First-principles data

1. MoMnNi2 in I4/mmm: DFT-r2SCAN shear modulus μ 91.0 GPa, Young's modulus 236 GPa, Poisson's ratio ν 0.30, mass density 9.09 g/cc, bulk modulus 191 GPa, elastic anisotropy index Aᵁ 1.8
2. BaRh2BiSb in P2_1/m, #11: DFT-r2SCAN unscreened free-electron (Drude) plasma energy 3.47 eV, minimum unscreened ħω_p over polarizations 1.96 eV, energy of the lowest-lying plasmon 11.45 eV, localised surface plasmon Q factor (−ε_1/ε_2) for 633 nm light 0.22, solar energy absorption of an opaque layer 44 %, visible light transmittance of a 10 nm film 39 %
3. RbCd(NO2)3 in R3, #146: DFT-r2SCAN second-order elastic constant C15 -0.4 GPa
4. Rb3HoY2Se6 in C2/m, #12: r2SCAN+rVV10 shifted to the HSE06 gap (remark: 4f levels left out) photon energy hν at the 1 per micron onset of direct absorption 3.57 eV, theoretical offset of the absorption onset above the band gap 0.81 eV, photon energy hν at the 10 per micron onset of direct absorption 3.63 eV, direct absorption coefficient at 589 nm 0.00 per μm, maximum theoretical PV efficiency for a 0.5-micrometer-thick absorber (direct absorption only) 0.8 %